P42/mnm TaO2(110) on P4mm PbTiO3(100) by r2SCAN+rVV10 -> minimum atom–atom distance between film and substrate 1.88 Å, interface dipole potential 0.202 eV